{"compound": "K7SrY2B15O30", "space_group": "No. 155", "method": "r²SCAN", "formation enthalpy [eV per atom]": -2.7}
{"compound": "Er-Pt-Al compound Er4Pt9Al24", "space_group": "No. 2", "method": "r²SCAN", "formation enthalpy [eV per atom]": -1.0}
{"compound": "Hf-Ti-Al compound Hf3Ti3Al2", "space_group": "No. 47", "method": "r²SCAN", "formation enthalpy [eV per atom]": -0.2}
{"compound": "HgVBr3 (mercury vanadium bromide)", "space_group": "No. 2", "method": "r²SCAN+U+rVV10", "formation enthalpy [eV per atom]": -0.8}